DFT results

Compound  Space group  System  Method  Computed min. direct gap [eV]
Pb2CdTe3 (001) surface  Immm  13.2 Å film  SCAN+rVV10  0.769